Compound & Symmetry & Theory & Result \\
\hline
CoNi & Pnma & r2SCAN & Co 3d PDOS per atom integrated over occupied states 7.7; normalized first moment of the occupied Co 3d projected density of states about E$_F$ -3.03 eV; Ni 3d PDOS per atom integrated over occupied states 8.8; normalized first moment of the occupied Ni 3d projected density of states about E$_F$ -2.47 eV \\
ordered NiGe$_{0.125}$Si$_{0.875}$ & No. 2 & r2SCAN & average volume of nickel atoms by Bader partitioning 12.0 Å³; average volume of germanium atoms by Bader partitioning 13.7 Å³; average volume of silicon atoms by Bader partitioning 11.9 Å³ \\
K$_2$TlPuBr$_6$ & No. 14 & r2SCAN+U & Pu 5f PDOS per atom integrated over occupied states 5.3; VBM-referenced center of mass of the occupied Pu 5f partial DOS -0.58 eV; Br 4p PDOS per atom integrated over occupied states 5.5; VBM-referenced center of mass of the occupied Br 4p partial DOS -1.97 eV \\
La$_3$Ge$_2$Cl & No. 71 & r2SCAN & real part ε$_1$ of the complex permittivity for 633 nm light 6.3; ε$_2$ at 633 nm 8.8 \\
Sr$_3$MoN$_4$ & No. 31 & r2SCAN & hydrostatic pressure coefficient of the energy gap 31.6 meV/GPa; computed V(dE_g/dV) -2.32 eV; bulk modulus of elasticity 73.3 GPa \\
TaNiP8 & P-31c & r2SCAN & electric field gradient V$_{zz}$ at Ta 4.10 ×10²¹ V/m²; EFG asymmetry (Ta) 0.00; modulus of the tantalum nuclear quadrupole coupling e²Qq/h 314 MHz; highest NQR transition frequency for Ta 67.4 MHz; electric field gradient V$_{zz}$ at Ni 0.21 ×10²¹ V/m²; EFG asymmetry (Ni) 0.00 \\
Mg$_2$SbN & No. 194 & r2SCAN & hyperbolic window width 1.45 eV; mean imaginary dielectric constant ε₂ due to interband transitions at wavelengths of 800 to 2500 nm 0.75 \\
Ti2Co4Al3 & P-3m1 & r2SCAN & plasma frequency 2.79 eV; rms electron group velocity at E$_F$ 2.87 ×10⁵ m/s; ρ$_{0λ}$ product 19.7 ×10⁻¹⁶ Ω m²; minimum unscreened plasma frequency 2.63 eV; max. plasma freq. 2.86 eV; figure of merit ρλ along the optimal transport axis 18.7 ×10⁻¹⁶ Ω m² \\
Rb$_2$GeTeSe$_2$ & No. 12 & r2SCAN+rVV10 & VBM-referenced center of mass of the occupied Te 5s partial DOS -9.76 eV; Te 5p PDOS per atom integrated over occupied states 4.7; VBM-referenced center of mass of the occupied Te 5p partial DOS -0.99 eV; Se 4p PDOS per atom integrated over occupied states 4.7; VBM-referenced center of mass of the occupied Se 4p partial DOS -1.87 eV \\
YMgIn$_2$ & No. 123 & r2SCAN & real part ε$_1$ of the complex permittivity for 633 nm light -7.9; ε$_2$ at 633 nm 36 \\
Pt2AgZn6 & C2/m & r2SCAN & reflectivity at 450 nm 57 %; reflectivity at 550 nm 63 %; reflectivity at 633 nm 68 %; reflectivity at 650 nm 69 % \\
LuPdGa & No. 62 & r2SCAN & reflectivity at 450 nm 41 %; reflectivity at 550 nm 57 %; reflectivity at 633 nm 62 %; reflectivity at 650 nm 61 % \\
BaLa$_5$P$_6$ & No. 12 & r2SCAN+rVV10 & normalized first moment of the occupied P 3p projected density of states about E$_F$ -1.05 eV \\
CaAu$_6$Al & No. 123 & r2SCAN & Au 5d PDOS per atom integrated over occupied states 9.7; normalized first moment of the occupied Au 5d projected density of states about E$_F$ -4.70 eV; Al 3p PDOS per atom integrated over occupied states 2.4; normalized first moment of the occupied Al 3p projected density of states about E$_F$ -4.35 eV \\
MgNi$_2$RhB & No. 123 & r2SCAN & plasma frequency 1.31 eV; rms electron group velocity at E$_F$ 3.73 ×10⁵ m/s; ρ$_{0λ}$ product 124 ×10⁻¹⁶ Ω m²; minimum unscreened plasma frequency 1.24 eV; max. plasma freq. 1.34 eV; figure of merit ρλ along the optimal transport axis 109 ×10⁻¹⁶ Ω m² \\
Zr$_3$NiIr$_2$Zn$_3$ & No. 189 & r2SCAN & Zr 4d PDOS per atom integrated over occupied states 3.2; normalized first moment of the occupied Zr 4d projected density of states about E$_F$ -2.64 eV; Ni 3d PDOS per atom integrated over occupied states 9.0; normalized first moment of the occupied Ni 3d projected density of states about E$_F$ -1.78 eV; Ir 5d PDOS per atom integrated over occupied states 8.1; normalized first moment of the occupied Ir 5d projected density of states about E$_F$ -3.15 eV \\
PdBiAs & P213 & HSE06 & computed band gap including spin-orbit coupling 0.00 eV \\
La2LuSi2 & P4/mbm & r2SCAN & σ$_{abs}$/V for a small spherical nanoparticle in water at λ = 400–700 nm 16 μm²/μm³; σ$_{abs}$/V for a small spherical nanoparticle in water at λ = 700–1350 nm 4.8 μm²/μm³ \\
MnNi2Zn & Fm-3m & r2SCAN & real part ε$_1$ of the complex permittivity for 633 nm light -3.8; ε$_2$ at 633 nm 15 \\
LaCO & No. 12 & r2SCAN shifted to the HSE06 gap & photon energy hν at the 1 per micron onset of direct absorption 4.85 eV; computed onset energy in excess of the band gap E$_g$ 0.43 eV; photon energy hν at the 10 per micron onset of direct absorption 5.21 eV; direct absorption coefficient at 589 nm 0.00 per μm; ideal solar conversion efficiency of a 0.5 micron thick PV cell without phonon-assisted absorption 0.0 % \\
Sc$_4$Rh$_2$AuIn & No. 166 & r2SCAN & Sc 3d partial density of states at the Fermi level per eV per Sc atom 0.63; Rh 4d partial density of states at the Fermi level per eV per Rh atom 0.57; Au 5d partial density of states at the Fermi level per eV per Au atom 0.17; In 5s partial density of states at the Fermi level per eV per In atom 0.042; In 5p partial density of states at the Fermi level per eV per In atom 0.68 \\
TiMnFe & No. 74 & r2SCAN & relative change in magnetic moment per unit volumetric strain, (dM/M)/(dV/V) 1.78; bulk modulus of elasticity 121 GPa \\
VCr$_3$Ir$_4$ & No. 139 & r2SCAN & minimum chromium–iridium bond distance d$_{min}$ 2.63 Å; minimum vanadium–iridium bond distance d$_{min}$ 2.63 Å \\
CsRb$_2$Au$_3$P$_2$ & No. 166 & HSE06 & computed minimum direct energy gap 1.82 eV; computed band gap including spin-orbit coupling 1.70 eV; computed direct gap E$_g$,dir with spin-orbit coupling included 1.80 eV \\
Zr$_6$PtZn & No. 139 & r2SCAN & electric field gradient V$_{zz}$ at Zn -4.92 ×10²¹ V/m²; EFG asymmetry (Zn) 0.00; modulus of the zinc nuclear quadrupole coupling e²Qq/h 14.5 MHz; highest NQR transition frequency for Zn 4.35 MHz \\
RbK2GaSb2 & Ibam & r2SCAN+rVV10 & electric field gradient V$_{zz}$ at Rb -7.75 ×10²¹ V/m²; EFG asymmetry (Rb) 0.22; modulus of the rubidium nuclear quadrupole coupling e²Qq/h 25.0 MHz; highest NQR transition frequency for Rb 12.6 MHz; electric field gradient V$_{zz}$ at K -2.49 ×10²¹ V/m²; EFG asymmetry (K) 0.27 \\
La$_3$Si$_4$ & No. 71 & r2SCAN & magnetic moment 0.09 Bohr magnetons per atom \\
Fe$_2$RhPt & No. 47 & r2SCAN & Fe 3d PDOS per atom integrated over occupied states 6.4; normalized first moment of the occupied Fe 3d projected density of states about E$_F$ -3.79 eV; Rh 4d PDOS per atom integrated over occupied states 8.4; normalized first moment of the occupied Rh 4d projected density of states about E$_F$ -2.97 eV; Pt 5d PDOS per atom integrated over occupied states 9.0; normalized first moment of the occupied Pt 5d projected density of states about E$_F$ -4.07 eV \\
Ca3La3(BO3)5 & P63mc & r2SCAN & electric field gradient V$_{zz}$ at Ca 3.39 ×10²¹ V/m²; EFG asymmetry (Ca) 0.56; modulus of the calcium nuclear quadrupole coupling e²Qq/h 3.34 MHz; highest NQR transition frequency for Ca 0.693 MHz; electric field gradient V$_{zz}$ at La 7.97 ×10²¹ V/m²; EFG asymmetry (La) 0.27 \\
Sr2AuSn3 & Cm & r2SCAN & Au 5d PDOS per atom integrated over occupied states 9.7; normalized first moment of the occupied Au 5d projected density of states about E$_F$ -4.81 eV; Sn 5s PDOS per atom integrated over occupied states 1.6; normalized first moment of the occupied Sn 5s projected density of states about E$_F$ -7.39 eV; Sn 5p PDOS per atom integrated over occupied states 3.1; normalized first moment of the occupied Sn 5p projected density of states about E$_F$ -2.68 eV \\
Na$_7$Co$_2$O$_6$ & No. 9 & r2SCAN+U & elastic stiffness constant C$_{11}$ 69.8 GPa; elastic stiffness constant C$_{12}$ 35.9 GPa; elastic stiffness constant C$_{13}$ 31.0 GPa; elastic stiffness constant C$_{22}$ 84.5 GPa; elastic stiffness constant C$_{23}$ 35.9 GPa; elastic stiffness constant C$_{33}$ 102 GPa \\
AlPSe4 & P222 & r2SCAN+rVV10 & E above hull 31 meV/atom; E$_{coh}$ 3.46 eV/atom; theoretical density 3.66 g/cm^3 \\